| crystal | space group | case | functional | remark | result |
|---|---|---|---|---|---|
| Ba2ZrSnO6 | P4/mmm | - | optB88-vdW | - | directionally averaged hole effective mass (harmonic mean) 1.253 m0 |
| AgLiTaNbO6 | R3 | -1% uniaxial strain along [0001] | MACE-MPA-0 (machine-learned potential) | - | total energy per atom referenced to zero strain 0.553 meV per atom; axial stress under uniaxial loading (tensile positive) -1.476 GPa |
| monoclinic YGaAl₄N₆ | Cm | +1% biaxial strain in the (001) plane, other dimensions held | PBE | - | total energy per atom referenced to zero strain 2.855 meV per atom; mean in-plane stress σ∥ (positive = tensile) 3.880 GPa |
| Ba2ZrTiO6 | P4/mmm | at 12 GPa | PBEsol | doubtful | directionally averaged hole effective mass (harmonic mean) 1.129 m0 |